With r2SCAN+rVV10, we obtain for the reaction Hf-O + H2O → Hf-OH + H-O of one molecule with one Hf-O bond in vitreous Hf2Si2O5N2 (at one 2.21 Å bond picked for a low transition state, with the attacked Hf bonded to 6 O, and the leaving O to 3 Hf at angles of 99° and 137° to the bond, at the transition state) (remark: a learned potential made the glass; other bonds change too; the attacked bond doesn't fully break) an imaginary-mode wavenumber with the rest of the host held rigid of 1081 cm-1, a distance between the attacked Hf and the leaving O of 2.38 Å, a Hf–O_mol distance at the attacked Hf of 2.27 Å, a r(O_mol···H_transferred) of 1.23 Å and a distance of the transferred hydrogen atom from the leaving oxygen atom of 1.29 Å.
Calculations on an O atom (bonded to 2 Si at 1.63 to 1.65 Å with an angle of 129°; 1.6 Å from the defect's centre; 0.4 Å into the amorphous SiO2 from the interface) at a regular Si-Si bond with added 2 H (charge 0; 0.6 Å into the Si from the interface) in a stack of Si(001) with an overlayer of SiO2 (model 3) with PBEsol ΔSCF on HSE06 geometries (remark: atoms' shifts narrowly missed their lab check; one small model of the interface; atoms move off their sites; a lower structure may be missing) yield an O 1s core-level shift relative to the same atom in the defect-free structure of -0.02 eV, an initial-state component of the O 1s CLS vs. the same atom in the defect-free cell of -0.15 eV and a contribution of final-state screening to the oxygen 1s XPS shift compared with the same atom without the defect of 0.13 eV.